Computed values

Calculations on TiSnBi in Fddd with DFT-r2SCAN yield a reflectance (450 nm) of 56 %, a reflectance (550 nm) of 57 %, a reflectance (633 nm) of 58 % and a reflectance (650 nm) of 58 %.